We ran r²SCAN on Cs2Ti2O5 (cesium dititanate) [C2/m] and found that its electron density of states mass is 6.6 m_e, its effective density of conduction states at 300 K is 4.3e+20 per cm³, its distance to the next conduction band is 0.92 eV, its hole mass is 8.4 m_e, its hole density of states mass is 17 m_e and its effective density of valence states at 300 K is 1.7e+21 per cm³.
We ran r²SCAN on T1-phase sodium metaniobate and found that its electron density of states mass is 1.6 m_e, its effective density of conduction states at 300 K is 4.9e+19 per cm³, its distance to the next conduction band is 0.01 eV, its hole mass is 1.9 m_e, its hole density of states mass is 4.4 m_e and its effective density of valence states at 300 K is 2.3e+20 per cm³.
We ran r²SCAN on Rb3EuSb2O6 [P-3m1] and found that its electron density of states mass is 5.4 m_e, its effective density of conduction states at 300 K is 3.1e+20 per cm³, its distance to the next conduction band of its spin is 2.68 eV, its distance to the conduction bottom of the other spin is 2.72 eV, its hole mass is 4.3 m_e and its hole density of states mass is 7.0 m_e.
When AuSrTbTe3 [Cmcm] is calculated with r2SCAN+rVV10, the electron density of states mass is 1.2 m_e, the effective density of conduction states at 300 K is 3.2e+19 per cm³, the distance to the next conduction band is 0.00 eV, the hole mass is 0.38 m_e, the hole density of states mass is 0.50 m_e and the effective density of valence states at 300 K is 8.8e+18 per cm³.
When FrH4K [P1] is calculated with r²SCAN, the electron density of states mass is 2.0 m_e, the effective density of conduction states at 300 K is 6.9e+19 per cm³, the distance to the next conduction band is 0.44 eV, the hole mass is 2.1 m_e, the hole density of states mass is 3.0 m_e and the effective density of valence states at 300 K is 1.3e+20 per cm³.
We ran r2SCAN+rVV10 on BCsNa2S3 [Pmmn] and found that its electron density of states mass is 3.2 m_e, its effective density of conduction states at 300 K is 1.4e+20 per cm³, its distance to the next conduction band is 0.11 eV, its hole mass is 1.3 m_e, its hole density of states mass is 1.9 m_e and its effective density of valence states at 300 K is 6.4e+19 per cm³.
When Ag2Mo2O7 (disilver dimolybdate) [C2/m] is calculated with r²SCAN, the electron density of states mass is 4.1 m_e, the effective density of conduction states at 300 K is 2.1e+20 per cm³, the distance to the next conduction band is 0.17 eV, the hole mass is 2.5 m_e, the hole density of states mass is 9.2 m_e and the effective density of valence states at 300 K is 7e+20 per cm³.
When NaLi3Zr2S6 [C2/m] is calculated with r²SCAN, the electron density of states mass is 1.2 m_e, the effective density of conduction states at 300 K is 3.1e+19 per cm³, the distance to the next conduction band is 0.30 eV, the hole mass is 1.7 m_e, the hole density of states mass is 5.2 m_e and the effective density of valence states at 300 K is 3e+20 per cm³.